Calculated properties

* decomposition of surface-bound HCOOH to surface-bound COOH and H on Mo(110) with 2.9 coadsorbed (CH3)3CN per nm², supercell area of 1.75 nm²: optB88-vdW//rev-vdW-DF2 (remark: the same calculation in rev-vdW-DF2 missed its lab check on clean surfaces' barriers; any barrier to entering the layer is left out) E_a,app (from the gas-phase reactant) -1.10 eV
* reaction Rh(C2H4)2(acac)* → Rh(CH3C(O)CHC(CH2)O)(C2H4)2* + H* on Rh(211) precovered with 7.9 O per nm², 1.78 nm² cell, acac: acetylacetonate: optB88-vdW//rev-vdW-DF2 (remark: the same calculation in rev-vdW-DF2 missed its lab check on clean surfaces' barriers; the surface itself rearranges; any barrier to entering the layer is left out) E_a,app (from the gas-phase reactant) -0.31 eV
* dissociation of adsorbed N2H4 into adsorbed NH2NH and H on Cl-precovered Ru(0001) (5.9 Cl atoms per nm²), supercell area of 1.02 nm²: r2SCAN+rVV10//rev-vdW-DF2 (remark: the same calculation in rev-vdW-DF2 missed its lab check on clean surfaces' barriers; any barrier to entering the layer is left out) E_a,app (from the gas-phase reactant) -0.76 eV
* elementary step CH3CH2OH* → CH3CH2O* + H* on the Ir(111) surface precovered by 2.5 Me-amd nm⁻², 1.61 nm² cell, Me-amd: N,N'-dimethylacetamidinate: optB88-vdW//rev-vdW-DF2 (remark: the same calculation in rev-vdW-DF2 missed its lab check on clean surfaces' barriers; any barrier to entering the layer is left out) E_a,app (from the gas-phase reactant) -0.21 eV